First-principles data

RPBE-D3//r2SCAN+rVV10 predicts that the MoF$_{6}$ adsorption complex on OH-covered amorphous InGaZnO$_{4}$, with 6.9 OH groups/nm² (coverage 0.86 per nm², reacted: MoOF6 (with O from the surface, on In and Zn)) (remark: not checked against measurements; one small patch, and a learned potential made the glass; the surface is metastable, as it has a lower form; other products may be lower) has a reactive adsorption energy from the gas (negative if exothermic) of -1.56 eV. HSE06 gives O_i in a-In-Ga-O (In:Ga = 2:1) (at a site where it rests at charge 0 as a peroxide ion, with O bonded to In at 2.10 Å, In at 2.12 Å, and O bonded to In at 2.27 Å, In at 2.33 Å) (remark: a learned potential made the glass; not checked against measurements, and a related check on crystals missed; a single hole may be bound too weakly; one site in one model) a transition level below conduction band (0/-1) of 0.28 eV, a transition level below conduction band (-1/-2) of 1.23 eV, a transition level above valence band (0/-1) of 2.23 eV and a transition level above valence band (-1/-2) of 1.29 eV. RPBE//r2SCAN+rVV10 gives the reaction Hf(THF)2* + 4 Cl* → Hf vacancy + HfCl4(THF)2(g) at a top Hf atom (originally bonded to 4 O and 3 Cl) on Cl-terminated (-111) surface of monoclinic HfO$_{2}$ with 9.2 Cl atoms per nm² (1.31 nm² cell) (remark: not checked against measurements; a state may be metastable; crowded by its periodic images; includes the strain of a crowded layer; may include a rearrangement of the surface) a desorption energy of the etch product of -0.22 eV. r2SCAN+rVV10 gives yttrium-doped wurtzite AlN (25% of cation sites) with dopants only in alternate basal planes (stress-free, Al36Y12N48 cell) a density of 3.880 g/cm³, an effective polar phonon frequency (perpendicular to c) of 557 cm-1 and an effective polar phonon frequency (along c) of 535 cm-1. HSE06 ΔSCF on r2SCAN geometries gives interstitial Mo in 4H-SiC (P63mc) (4H polytype, charge 0, atom: Si with 4 C at 1.79 to 1.88 Å, 4.0 Å from the defect) (remark: such values missed their lab check; the frozen core may make Si's shifts 10 to 20% too large) a core-level Si 2p binding-energy shift (relative to the same site in the perfect crystal) of -0.20 eV and a core-level Si 2p binding-energy shift (relative to the mean over Si's sites in the perfect crystal) of -0.22 eV. ωB97M-V/SMD//B3LYP-D4 predicts that the first transition structure for H$_{3}$O⁺-assisted scission of the Si-O bond of Si(OSiH$_{3}$)$_{3}$-OH, a molecular model of SiO$_{2}$, by HF in water (3 further explicit waters, etchant at 1 mol/L, its parts already together, associative path; at this point: Si-F forms and 2 H transfers) has a Si-O Wiberg bond order (bond to the leaving group) of 0.71, an intrinsic atomic orbital charge on the central Si of 1.90 e, an intrinsic atomic orbital charge on the leaving O of -0.87 e and a Si-F Wiberg bond order (forming bond) of 0.21. scalar-relativistic PBE0 gives a two-atom system of uncharged Rh and Pb in free space (lowest electronic state found, relative to the separate atoms) (remark: not checked against measurements; lacks spin-orbit coupling, which matters here) an interaction energy (1.1 Å apart) of 198.7 eV, an interaction energy (1.2 Å apart) of 129.6 eV, an interaction energy (1.3 Å apart) of 84.88 eV, an interaction energy (1.4 Å apart) of 54.78 eV, an interaction energy (1.5 Å apart) of 34.48 eV and an interaction energy (1.6 Å apart) of 21.09 eV. HSE06 ΔSCF on r2SCAN+rVV10 geometries predicts that a Cl atom (bonded to Si of the surface) of reacted BCl3 (split into CH3BCl2 (with CH3 from the slab, with no bond to the surface) and Cl (on Si)) on amorphous SiO$_{2}$ bearing 4.1 silicon-bound CH$_{3}$ groups per square nanometer (coverage 0.69 per nm²) (remark: not checked against measurements; one small patch, and a learned potential made the glass; other products may be lower) has a core-level Cl 2p3/2 binding-energy shift (relative to Cl bonded to B in gaseous BCl3) of -2.02 eV. PBEsol on r2SCAN geometries predicts that Ti_Ga at the (10-10) IDB* inversion domain boundary in GaN (P6$_{3}$mc) (charge +1) (remark: not checked against measurements) has a segregation energy (on the site nearest the fault plane, negative if bound) of -0.101 eV and a segregation energy (on the lowest site near the fault, negative if bound) of -0.138 eV. RPBE gives the Σ27 (115)[1-10] symmetric tilt grain boundary in fcc Cu (remark: not checked against measurements; may depend on the cell's size) a work of separation of 2.17 J/m². scalar-relativistic r2SCAN gives a two-atom system of uncharged Rh and Tl in free space (lowest electronic state found, classical scattering by the repulsive part of the potential, Tl striking Rh at rest, by laboratory energy) (remark: not checked against measurements) a nuclear stopping cross section (at 299 eV) of 748 eV Å², a nuclear stopping cross section (at 896 eV) of 1470 eV Å², a nuclear stopping cross section (at 2986 eV) of 2820 eV Å² and a nuclear stopping cross section (at 8958 eV) of 4760 eV Å². HSE06 gives titanium-site tungsten in rutile TiO$_{2}$ (remark: a further charge may be stable) a highest stable charge of 2 e and a lowest stable charge of 0.00 e. r2SCAN + Boltzmann transport with a constant mean free path gives anti-ThCr2Si2-type La$_{2}$BiO$_{2}$ (r2SCAN structure) (remark: this method missed its lab check; so anisotropic that a polycrystal's value can lie far from the mean; numerically unsure, as it hardly conducts in one direction) an apparent carrier density from the size of the mean Hall coefficient at 295 K of 1.38 ×10²² cm⁻³. binary-encounter-Bethe (BEB) theory on Hartree-Fock orbitals with an ωB97M-V threshold predicts that gaseous SeCl(OEt) (name: chloro(ethoxo)selenium) (remark: not checked against measurements) has a total electron-impact ionization cross section at 70 eV of 13.4 Å², a total electron-impact ionization cross section at 100 eV of 13.0 Å², a total electron-impact ionization cross section at 200 eV of 10.3 Å², a total electron-impact ionization cross section at 500 eV of 6.04 Å² and a total electron-impact ionization cross section at 1000 eV of 3.65 Å². scalar-relativistic Hartree-Fock predicts that a two-atom system of uncharged Mn and Xe in free space (lowest electronic state found, spin-unrestricted) (remark: unlike r2SCAN's) has a net number of unpaired spins (1.4 Å apart) of 5, a net number of unpaired spins (1.5 Å apart) of 5 and a net number of unpaired spins (1.6 Å apart) of 5. ωB97M-V//ωB97X-D3(BJ) gives the fragmentation pathway [(SiH$_{3}$)$_{2}$O]⁺ → SiH$_{2}$(OSiH$_{3}$) + [H]⁺ (gas phase) (remark: not checked against measurements) a dissociation energy at 0 K of 6.80 eV.